crystal & case & method & remark & molecular adsorption energy (negative if bound) [eV] \\
\hline
pristine Mo(110) & MoO2Cl2 adsorbed on a full inhibitor layer of acetylacetone (enol) (bound by Hacac → C5H7O2* + ½ H2; 3.3 per nm²), less one molecule per cell,, 1.54 nm² periodic slab model & optB88-vdW//r2SCAN+rVV10 & not checked against measurements; its electronic state is in doubt & -2.94 \\